## amorphous phase of In-Ga-Zn-O with 1:2:1 cation stoichiometry, Zn atom (bonded to 4 O; 2.92 Å from the defect) at an O vacancy holding one H (charge -1; as H on metal; the missing O was bonded to 1 In, 1 Ga and 1 Zn; nearest metals Ga at 1.6 Å, Zn at 1.7 Å, In at 2.5 Å, Zn at 3.2 Å and Ga at 3.2 Å)
LAK on r²SCAN geometries results
remark: such values missed their lab check; a learned potential made the glass; metals trap two of the electrons, and in HSE06 such forms are almost never as stable as charge +1
quadrupole coupling C_Q of ⁶⁷Zn: -22.7 MHz

## amorphous In-Ga-Zn oxide (In:Ga:Zn = 2:1:3), Zn atom (bonded to 4 O; 2.31 Å from the defect) at interstitial H (charge -1; as a hydroxyl; nearest metals Zn at 2.3 Å, Zn at 2.3 Å, Zn at 2.5 Å, Zn at 2.6 Å and Zn at 2.8 Å)
LAK on r²SCAN geometries results
remark: such values missed their lab check; a learned potential made the glass; metals trap two of the electrons, and in HSE06 such forms are almost never as stable as charge +1; includes a lasting rearrangement of the glass
quadrupole coupling C_Q of ⁶⁷Zn: -23.0 MHz

## amorphous InZnO_x (In/Zn = 1/3), Zn atom (bonded to 4 O; 3.38 Å from the defect) at interstitial H (charge -1; as H on metal; nearest metals Zn at 1.6 Å, In at 1.9 Å, Zn at 2.4 Å, Zn at 3.1 Å and Zn at 3.4 Å)
HSE06 on r²SCAN geometries results
remark: such values missed their lab check; a learned potential made the glass; usually not the lowest form at this charge; the sign means little, as η is near 1
quadrupole coupling C_Q of ⁶⁷Zn: 17.7 MHz

## amorphous InZnO_x (In/Zn = 1/1), Zn atom (bonded to 3 O; to 4 O without the defect; 1.95 Å from the defect) at an O vacancy (charge 0; the missing O was bonded to 1 In and 3 Zn; nearest metals In at 1.5 Å, Zn at 1.9 Å, Zn at 2.2 Å, Zn at 2.9 Å and Zn at 3.3 Å)
LAK on r²SCAN geometries results
remark: such values missed their lab check; a learned potential made the glass
quadrupole coupling C_Q of ⁶⁷Zn: -29.2 MHz

## amorphous InZnO_x (In/Zn = 2/1), Zn atom (bonded to 4 O at 1.97 to 2.12 Å), quenched sample no. 8, free of defects
r²SCAN with semicore states results
remark: such values missed their lab check; a learned potential made the glass
quadrupole coupling C_Q of ⁶⁷Zn: 10.7 MHz

## amorphous GaZnO_x (Ga/Zn = 1/1), Zn atom (bonded to 4 O; 3.67 Å from the defect) at an O vacancy (charge +2; the missing O was bonded to 1 Ga and 3 Zn; nearest metals Ga at 2.1 Å, Zn at 2.2 Å, Zn at 2.3 Å, Zn at 2.4 Å and Zn at 3.7 Å)
DFT (r2SCAN) results
remark: such values missed their lab check; a learned potential made the glass
quadrupole coupling C_Q of ⁶⁷Zn: 32.4 MHz
field-gradient asymmetry η: 0.61

## InGaZnO4 in the amorphous phase, Zn atom (neighbours O at 1.98, 2.04, 2.11 and 2.14 Å; H at 1.69 Å; nearest metal In at 2.89 Å; 1.69 Å from the defect) at an O vacancy holding one H (charge -1; as H on metal; the missing O was bonded to 3 In and 1 Zn; nearest metals In at 2.1 Å, In at 2.1 Å, In at 2.4 Å, Zn at 2.4 Å and Zn at 3.0 Å)
DFT (r2SCAN) results
remark: such values missed their lab check; a learned potential made the glass; it may ionize in a larger cell; metals trap two of the electrons, and in HSE06 such forms are almost never as stable as charge +1
quadrupole coupling C_Q of ⁶⁷Zn: 13.0 MHz
field-gradient asymmetry η: 0.84

## amorphous phase of In-Ga-Zn-O with 3:1:1 cation stoichiometry, Zn atom (bonded to 3 O; to 4 O without the defect; 3.63 Å from the defect) at interstitial H (charge -1; as a hydroxyl; nearest metals Ga at 2.6 Å, Ga at 2.7 Å, In at 2.7 Å, In at 2.8 Å and In at 3.2 Å)
HSE06 on r²SCAN geometries results
remark: such values missed their lab check; a learned potential made the glass; metals trap two of the electrons, and in HSE06 such forms are almost never as stable as charge +1
quadrupole coupling C_Q of ⁶⁷Zn: 31.2 MHz

## amorphous InZnO_x (In/Zn = 1/5), Zn atom (bonded to 4 O at 1.92 to 2.00 Å) (the higher in coupling of 2 such), quenched sample no. 5, free of defects
r²SCAN with semicore states results
remark: such values missed their lab check; a learned potential made the glass
quadrupole coupling C_Q of ⁶⁷Zn: 12.9 MHz

## amorphous GaZnO_x (Ga/Zn = 2/1), Zn atom (neighbours O at 1.92, 1.96, 1.98 and 2.11 Å; nearest metal Ga at 2.69 Å; 3.39 Å from the defect) at interstitial H (charge +1; as a hydroxyl; nearest metals Ga at 2.5 Å, Zn at 2.6 Å, Ga at 3.2 Å, Zn at 3.3 Å and Ga at 3.3 Å)
HSE06 on r²SCAN geometries results
remark: such values missed their lab check; a learned potential made the glass; includes a lasting rearrangement of the glass
quadrupole coupling C_Q of ⁶⁷Zn: 19.0 MHz
field-gradient asymmetry η: 0.73

## amorphous Ga-Zn oxide (Ga:Zn = 1:5), Zn atom (bonded to 4 O at 1.96 to 2.06 Å) (the highest in coupling of 3 such), defect-free, quenched sample 4
LAK on r²SCAN geometries results
remark: such values missed their lab check; a learned potential made the glass
quadrupole coupling C_Q of ⁶⁷Zn: 22.8 MHz

## amorphous GaZnO_x (Ga/Zn = 1/2), Zn atom (bonded to 4 O; 3.45 Å from the defect) at interstitial H (charge -1; as a hydroxyl; nearest metals Zn at 2.2 Å, Zn at 2.4 Å, Zn at 2.4 Å, Zn at 2.5 Å and Zn at 2.6 Å)
DFT (r2SCAN) results
remark: such values missed their lab check; a learned potential made the glass; metals trap two of the electrons, and in HSE06 such forms are almost never as stable as charge +1; includes a lasting rearrangement of the glass
quadrupole coupling C_Q of ⁶⁷Zn: 23.7 MHz
field-gradient asymmetry η: 0.76

## amorphous phase of In-Ga-Zn-O with 3:2:1 cation stoichiometry, Zn atom (bonded to 5 O at 1.98 to 2.30 Å), quenched sample no. 5, free of defects
r²SCAN with semicore states results
remark: such values missed their lab check; a learned potential made the glass
quadrupole coupling C_Q of ⁶⁷Zn: 19.0 MHz

## amorphous InZnO_x (In/Zn = 1/2), Zn atom (bonded to 4 O at 1.95 to 2.03 Å) (the higher in coupling of 2 such), quenched sample no. 6, free of defects
r²SCAN with semicore states results
remark: such values missed their lab check; a learned potential made the glass
quadrupole coupling C_Q of ⁶⁷Zn: 16.3 MHz

## amorphous GaZnO_x (Ga/Zn = 5/1), Zn atom (bonded to 4 O at 2.00 to 2.03 Å), quenched sample no. 8, free of defects
r²SCAN with semicore states results
remark: such values missed their lab check; a learned potential made the glass
quadrupole coupling C_Q of ⁶⁷Zn: 24.6 MHz

## amorphous phase of In-Ga-Zn-O with 1:4:1 cation stoichiometry, Zn atom (bonded to 4 O; 3.63 Å from the defect) at interstitial H (charge -1; as H on metal; nearest metals Zn at 1.7 Å, In at 1.8 Å, Ga at 2.8 Å, Ga at 2.9 Å and Ga at 3.4 Å)
DFT (r2SCAN) results
remark: such values missed their lab check; a learned potential made the glass; usually not the lowest form at this charge
quadrupole coupling C_Q of ⁶⁷Zn: -18.4 MHz
field-gradient asymmetry η: 0.77

## amorphous phase of In-Ga-Zn-O with 1:1:4 cation stoichiometry, Zn atom (bonded to 4 O; 3.56 Å from the defect) at an O vacancy with one H 3.4 Å away (charge -1; as H on metal; the missing O was bonded to 1 Ga and 2 Zn; the metals nearest to the vacant site are Zn at 1.6 Å, Zn at 1.7 Å, Zn at 2.1 Å, Zn at 2.2 Å and Zn at 3.3 Å)
DFT (r2SCAN) results
remark: such values missed their lab check; a learned potential made the glass; it may ionize in a larger cell; metals trap two of the electrons, and in HSE06 such forms are almost never as stable as charge +1; includes a lasting rearrangement of the glass
quadrupole coupling C_Q of ⁶⁷Zn: 13.9 MHz
field-gradient asymmetry η: 0.73

## amorphous phase of In-Ga-Zn-O with 1:1:2 cation stoichiometry, Zn atom (bonded to 4 O; 3.90 Å from the defect) at an O vacancy holding one H (charge +1; as H on metal; the missing O was bonded to 2 Ga and 1 Zn; nearest metals Ga at 1.7 Å, Zn at 2.1 Å, Ga at 2.4 Å, Zn at 3.5 Å and Zn at 3.6 Å)
DFT (r2SCAN) results
remark: such values missed their lab check; a learned potential made the glass
quadrupole coupling C_Q of ⁶⁷Zn: -14.9 MHz
field-gradient asymmetry η: 0.40

## amorphous phase of In-Ga-Zn-O with 5:1:3 cation stoichiometry, Zn atom (neighbours O at 1.93, 1.96, 2.02 and 2.07 Å; nearest metal Zn at 3.00 Å; 3.52 Å from the defect) at interstitial H (charge +1; as a hydroxyl; nearest metals Zn at 2.4 Å, Ga at 2.4 Å, In at 2.4 Å, In at 2.5 Å and Zn at 2.6 Å)
DFT (r2SCAN) results
remark: such values missed their lab check; a learned potential made the glass; the sign means little, as η is near 1
quadrupole coupling C_Q of ⁶⁷Zn: -25.7 MHz
field-gradient asymmetry η: 0.90

## amorphous phase of In-Ga-Zn-O with 1:3:6 cation stoichiometry, Zn atom (bonded to 4 O; 4.00 Å from the defect) at an O vacancy (charge +2; the missing O was bonded to 1 Ga and 2 Zn; nearest metals Zn at 1.8 Å, Ga at 2.4 Å, Zn at 2.5 Å, Zn at 2.7 Å and Ga at 2.8 Å)
HSE06 on r²SCAN geometries results
remark: such values missed their lab check; a learned potential made the glass; includes a lasting rearrangement of the glass
quadrupole coupling C_Q of ⁶⁷Zn: -24.5 MHz

## amorphous phase of In-Ga-Zn-O with 2:3:1 cation stoichiometry, Zn atom (bonded to 5 O at 1.95 to 2.42 Å), quenched sample no. 7, free of defects
LAK on r²SCAN geometries results
remark: such values missed their lab check; a learned potential made the glass
quadrupole coupling C_Q of ⁶⁷Zn: -21.1 MHz

## amorphous In-Ga-Zn oxide (In:Ga:Zn = 5:1:6), Zn atom (bonded to 5 O at 2.01 to 2.23 Å), defect-free, quenched sample 5
r²SCAN with semicore states results
remark: such values missed their lab check; a learned potential made the glass
quadrupole coupling C_Q of ⁶⁷Zn: 14.5 MHz

## amorphous In-Ga-Zn oxide (In:Ga:Zn = 2:1:2), Zn atom (neighbours O at 1.95, 1.95, 2.01 and 2.08 Å; nearest metal Zn at 3.18 Å; 2.48 Å from the defect) at interstitial H (charge +1; as a hydroxyl; nearest metals Zn at 2.5 Å, Zn at 2.5 Å, Ga at 2.5 Å, In at 2.7 Å and In at 3.2 Å)
HSE06 on r²SCAN geometries results
remark: such values missed their lab check; a learned potential made the glass
quadrupole coupling C_Q of ⁶⁷Zn: -23.1 MHz
field-gradient asymmetry η: 0.40

## amorphous In-Ga-Zn oxide (In:Ga:Zn = 1:3:2), Zn atom (bonded to 4 O; 3.31 Å from the defect) at an O vacancy (charge 0; the missing O was bonded to 1 In and 2 Ga; nearest metals Ga at 1.8 Å, In at 1.8 Å, Ga at 2.8 Å, Ga at 3.3 Å and Zn at 3.3 Å)
DFT (r2SCAN) results
remark: such values missed their lab check; a learned potential made the glass
quadrupole coupling C_Q of ⁶⁷Zn: 22.7 MHz
field-gradient asymmetry η: 0.29

## amorphous In-Ga-Zn oxide (In:Ga:Zn = 4:1:1), Zn atom (bonded to 4 O; 3.87 Å from the defect) at an O vacancy holding one H (charge +1; as H on metal; the missing O was bonded to 2 In, 1 Ga and 1 Zn; nearest metals Ga at 1.6 Å, Zn at 2.1 Å, In at 2.4 Å, In at 2.5 Å and Ga at 3.2 Å)
HSE06 on r²SCAN geometries results
remark: such values missed their lab check; a learned potential made the glass
quadrupole coupling C_Q of ⁶⁷Zn: -21.3 MHz